| Crystal | Space group | System | Method | Remark | Result |
|---|---|---|---|---|---|
| heavily selenium-doped BAs (F-43m, 2.3×10²¹ dopant atoms/cm³ on 6.25% of the arsenic sites) | - | periodically repeated neutral dopants, lattice constants fixed at the undoped r2SCAN values, no SOC | r2SCAN meta-GGA | not checked against measurements | band velocity relative to the undoped band's (corrected for the array's band folding, at the Fermi surface) 0.97; spectral weight kept by the unfolded band (at the Fermi surface) 89 %; share of the band on Se (at the Fermi surface) 8.4 %; share of the band on the replaced atom before doping (at the Fermi surface) 3.4 % |
| α-cristobalite SiO2(101) with 4.9 Q³ silanols/nm² | - | C atom (in a molecule with no bond to the surface; bonded to 2 H and 2 C; one of 2 alike) of intact adsorbed (1,3-cyclohexadiene)(methylcyclopentadienyl)iridium, at a coverage of 0.61/nm² | PBEsol ΔSCF on r2SCAN+rVV10 geometries | its lab check passed, but had no case like this | core-level C 1s binding energy (from the vacuum level of the adsorbate-free surface, calibrated to one measured line) 290.03 eV |
| hydroxylated monoclinic HfO2(001) at a bridging-OH density of 7.6 nm⁻² | - | ordered monolayer of the silanetriol C4H12O3Si (O-H* + R-Si(OH)3 → O-Si(OH)2R* + H2O, R = butyl), 3.79 molecules per square nanometre, with 1 in the computational cell | rev-vdW-DF2 | this kind of calculation missed its lab check; such tilts were far too large; the silanes aren't cross-linked | tilt of the tails from the surface normal 48 degrees |
| vapor-phase conversion of ReF6 and AlH(CH3)2 into ReHF5 and Al(CH3)2F by exchange of ligands | - | - | r2SCAN-D4//ωB97X-D3(BJ) | not checked against measurements; strong spin-orbit coupling is left out | transition-state enthalpy at 298 K (relative to the separated reactants, doublet path, step 1 of 2) -23.6 kJ/mol |
| Cs/1H-MoTe2 free-standing monolayer with one Te2 double vacancy, both Te atoms of a column removed (one Cs atom) | - | - | r2SCAN+rVV10 | not checked against measurements | barrier to pass through the sheet from where it lands 2.12 eV |
| amorphous indium gallium zinc oxide with an atomic ratio of In:Ga:Zn = 1:2:1 | - | O atom (bonded to 1 In, 1 Ga and 1 Zn; 3.80 Å from the defect) at an O vacancy (charge +2; the missing O was bonded to 1 In and 2 Ga; nearest metals Ga at 2.0 Å, In at 2.4 Å, Ga at 3.0 Å, Ga at 3.1 Å and Ga at 3.2 Å) | r2SCAN meta-GGA | not checked against measurements; a learned potential made the glass; without the cell's charged background, about 0.2 eV higher per unit of positive charge; with the core hole its sign may differ | initial-state O 1s binding-energy shift (relative to its element's mean in the defect-free film) -0.46 eV; initial-state O 1s binding-energy shift (relative to the same atom without the defect) 0.07 eV |
| Ge(100)-(2×1), with one SH and one H on each dimer, and every SH on the same side of the row | - | etch step (*Ge)2(*GeH)Ge(SH) + HF(g) → (*Ge)(*GeH)GeF(SH) + *GeH (HF breaking the Ge-Ge back bond), at a site where one Ge atom starts bonded to S at 2.26, Ge at 2.45, Ge at 2.46, Ge at 2.50 Å, 1.28 nm² cell | transition-state theory on r2SCAN+rVV10 | this method missed its lab check on barriers; a lower path may exist | log10 of the rate of crossing the barrier in s⁻¹ (from the gas at 1 Torr, per free site, 25 °C) -20.5; log10 of the rate of crossing the barrier in s⁻¹ (from the gas at 1 Torr, per free site, 250 °C) -10.5; log10 of the rate of crossing the barrier in s⁻¹ (from the gas at 1 Torr, per free site, 600 °C) -5.1; log10 of the rate constant of crossing the barrier in s⁻¹ (from the adsorbed state, 25 °C) -19.0; log10 of the rate constant of crossing the barrier in s⁻¹ (from the adsorbed state, 250 °C) -5.5; log10 of the rate constant of crossing the barrier in s⁻¹ (from the adsorbed state, 600 °C) 1.7 |
| OH/H-terminated AlN(10-10) (one OH on each surface Al, one H on each surface N) | - | band of the antisymmetric N-C stretch of CH3 bonded to N (3 modes per cell) at the reacting site after the step O-H* + Hf(NMe2)4 → O-Hf(NMe2)3* + HNMe2, cell area 0.9 nm² | r2SCAN+rVV10 | noisy force constants; the product may have lower forms | harmonic wavenumber (intensity-weighted mean) 1171 cm-1; harmonic wavenumber with D in place of H 1167 cm-1 |
| β-Si3N4(0001) with NH2 at 6.0 × 10¹⁴ cm⁻² and NH at 6.0 × 10¹⁴ cm⁻² | - | reaction N-H* + PO(OMe)3 → N-PO(OMe)2* + MeOH (first ligand exchange), 1.50 nm² supercell | r2SCAN+rVV10 | this method missed its lab check on barriers | activation barrier (from the adsorbed state) 1.65 eV; transition-state energy (relative to the separated reactants) 0.96 eV; reverse barrier (from the adsorbed products) 1.62 eV; overall barrier (largest rise from any state to a later one, desorption included) 1.65 eV |
| a-InGaZnO4 model prepared by cooling at 3 K/ps | - | Zn atom (bonded to 4 O; 3.70 Å from the defect) at an O vacancy holding one H (charge -1; as H on metal; the missing O was bonded to 2 In and 1 Zn; nearest metals In at 1.8 Å, In at 1.9 Å, Zn at 2.2 Å, Ga at 3.3 Å and Zn at 3.5 Å) | HSE06 on r2SCAN geometries | such values missed their lab check; a learned potential made the glass; it may ionize in a larger cell; metals trap two of the electrons, and in HSE06 such forms are almost never as stable as charge +1 | quadrupole coupling C_Q of ⁶⁷Zn -20.8 MHz |
| sigma-5 (210)[001] symmetric tilt grain boundary in fcc Au with N impurity | - | A = 0.76 nm² per solute | GGA-PBEsol | the same calculation in r2SCAN missed its lab check | segregation energy from an interstitial site in bulk Au (negative if bound) (most stable site) -0.73 eV |
| a single Sb adatom on monolayer 1T-SnS2 | - | - | r2SCAN+rVV10 | - | distance to the nearest S atom (at the easiest hop's saddle) 2.38 Å; height above the clean surface's outermost atom (at the easiest hop's saddle) 2.13 Å; Bader charge (at the easiest hop's saddle) 0.48 e; magnitude of its Hirshfeld spin moment (at the easiest hop's saddle) 1.12 μB |
| SrTiO3 in non-crystalline form | - | reaction Ti-O + H2 → Ti-H + H-O of one molecule with one Ti-O bond, at one 1.79 Å bond of the attacked TiO5 unit, selected for low transition-state energy, the leaving O bound to 1 Ti and 3 Sr at 108°, 119° and 131° from the bond | PBE0-D3(BJ) on r2SCAN+rVV10 geometries | a learned potential made the glass | calculated gap of the cell at Γ (before the molecule comes) 5.50 eV; calculated gap of the cell at Γ (with the molecule beside it, before it reacts) 5.36 eV |
| alpha-GaN | - | pair made of P substituting for N and Be substituting for Ga, charge +1, C1 symmetry, local vibrational mode: the 6th highest of 8, in a phonon gap | r2SCAN meta-GGA | - | angle of the motion from the c axis (for the defect's Be) 78 degrees |
| solid Y(C17H29)2(BH4) (C17H29 has SMILES CC(C)(C)c1cc(C(C)(C)C)[c-](C(C)(C)C)c1) | - | hypothetical C2/c molecular crystal with 2 formula units in the primitive cell, packing taken from the Tm analog | rev-vdW-DF2 | this method missed its lab check on differences between like compounds; this functional's sublimation energies depend on the pseudopotentials | static sublimation energy (no vibrations) 166.1 kJ/mol; sublimation enthalpy at 298 K (estimated as the static energy minus 2RT) 161.2 kJ/mol; energy to separate the crystal into unrelaxed molecules 173.6 kJ/mol; energy change of a free molecule on relaxing from its shape in the crystal -7.5 kJ/mol |
| cubic ZnSe | - | Cl substituting for Se, lowest-energy configuration for each charge state | HSE06 hybrid DFT | not checked against measurements | relaxation volume (charge +1, Fermi level at the valence band top) 5.6 Å³; relaxation volume (charge +1, Fermi level at the conduction band bottom) 17.2 Å³; slope of the formation energy with tensile biaxial strain in the (001) plane (charge +1, Fermi level at the valence band top) -19 meV/%; slope of the formation energy with tensile strain under uniaxial stress along [110] (charge +1, Fermi level at the valence band top) -9 meV/% |
| amorphous indium gallium zinc oxide with an atomic ratio of In:Ga:Zn = 1:4:1 | - | Ga atom (bonded to 4 O; 3.78 Å from the defect) at interstitial H (charge +1; as a hydroxyl; nearest metals Zn at 2.4 Å, Ga at 2.6 Å, In at 2.7 Å, Ga at 2.9 Å and Ga at 3.3 Å) | LAK on r2SCAN geometries | such values missed their lab check; a learned potential made the glass | quadrupole coupling C_Q of ⁷¹Ga 22.4 MHz |
| amorphous Al2O3 with 7.2 OH per nm² | - | O atom (bonded to C and Hf, and to Al of the surface) of intact adsorbed Hf(OtBu)4, coverage 0.45 per nm² | HSE06 ΔSCF on r2SCAN+rVV10 geometries | its lab check passed, but had no case like this; one small patch, and a learned potential made the glass; the surface is metastable, as it has a lower form; partly dissociated, with a bond stretched by over 18%; a bond of the surface opens | core-level O 1s binding energy (from the vacuum level of the adsorbate-free surface, calibrated to one measured line) 536.32 eV; core-level O 1s binding-energy shift (relative to the substrate's own line) 0.33 eV |
| ordered Ga0.75Al0.25P | P-43m | Pb substituting for Ga, atomically ordered alloy | HSE06 hybrid DFT | this method missed its lab check on levels | emission width at 300 K (hole capture at charge 0) 0.28 eV |
| zinc-blende GaP | F-43m | Hf on Ga's site, charge 0, spin 1/2, about D2 symmetry, nucleus: Hf with 4 P at 2.49 Å, part of the defect and with the most spin | HSE06 hybrid DFT | hardly checked against measurements for such a metal; the orbital term is left out, and may be large; the isotropic part lacks core polarization | isotropic ¹⁷⁷Hf hyperfine coupling a -11.0 MHz; axial ¹⁷⁷Hf hyperfine coupling b (A∥ = a + 2b) 8.99 MHz |
| non-crystalline In-Zn oxide of metal composition In:Zn = 1:5 | - | In atom (bonded to 5 O; 3.52 Å from the defect) at an O vacancy holding two H (charge 0; as two H on metals; the missing O was bonded to 4 Zn; nearest metals Zn at 1.7 Å, Zn at 2.0 Å, Zn at 2.1 Å, Zn at 2.6 Å and In at 3.1 Å) | r2SCAN meta-GGA | such values missed their lab check, which had only other elements; a learned potential made the glass | quadrupole coupling C_Q of ¹¹⁵In -101 MHz; field-gradient asymmetry η 0.71 |
| transition state of the gas-phase abstraction Ir(Me-amd)(CO)2 + Cl → Ir(CH3NC(CH2)NCH3)(CO)2 + HCl | - | doublet path; Me-amd: N,N'-dimethylacetamidinate | ωB97X-D3(BJ) | - | C-H distance (breaking bond) 1.39 Å; C-H Mayer bond order (breaking bond) 0.45; Cl-H distance (forming bond) 1.57 Å; Cl-H Mayer bond order (forming bond) 0.53 |
| the gas-phase ligand exchange MoH2(O)Cl2 + SiH4 → MoH3(O)Cl + SiH3Cl | - | - | PBE0-D3(BJ) on a saddle from the learned potential OrbMol-v2 | not checked against measurements; DFT didn't confirm this saddle | transition-state electronic energy relative to the separated reactants (singlet path) 64.7 kJ/mol |
| amorphous Ga-Zn oxide (Ga:Zn = 2:1) | - | O atom (bonded to 3 Ga; 3.45 Å from the defect) at an O vacancy (charge +2; the missing O was bonded to 2 Ga and 1 Zn; nearest metals Ga at 1.8 Å, Zn at 2.3 Å, Ga at 2.4 Å, Ga at 3.1 Å and Ga at 3.1 Å) | HSE06 on r2SCAN geometries | such values missed their lab check; a learned potential made the glass | quadrupole coupling C_Q of ¹⁷O 5.75 MHz |